Calculated properties

HSE06-D3(BJ)//r2SCAN+rVV10 gives the etch step (*Si)2(*SiH)SiF + HF(g) → (*Si)(*SiH)SiF2 + *SiH (HF breaking the Si-Si back bond; doped with P; P in place of a subsurface Si, two bonds from the site) on silicon (100) surface in the 2×1 reconstruction with one hydrogen atom at each end of every dimer (simulation cell of 1.18 nm²) (remark: a state is metallic, and so sensitive to the k-mesh; its electronic state is in doubt; its k-points omit Γ, so the gap may be too wide) a theoretical energy gap Eg of the thin slab with its surface states prior to the reaction of 0.00 eV and a theoretical transition-state bandgap of the thin slab with surface states of 0.00 eV.
HSE06-D3(BJ)//r2SCAN+rVV10 gives the reaction B-O-H* + AlMe3 → B-O-AlMe2* + CH4 (next cycle's ligand exchange; following O-H* + BCl3 → O-BCl2* + HCl and then O-BCl2* + H2O → O-BCl(OH)* + HCl and then O-BCl(OH)* + H2O → O-B(OH)2* + HCl; the grafted B is bonded to one O of the surface) on OH-terminated α-cristobalite SiO₂(101) with 4.9 OH nm⁻² as single silanols (in-plane supercell area of 1.63 nm²) a theoretical initial band gap Eg of the thin slab with its surface states of 7.70 eV, a top of the slab's occupied states referenced to vacuum before the step of -8.98 eV, an energy of the slab's lowest unoccupied state relative to the vacuum level before reaction of -1.28 eV and a theoretical transition-state bandgap of the thin slab with surface states included of 5.61 eV.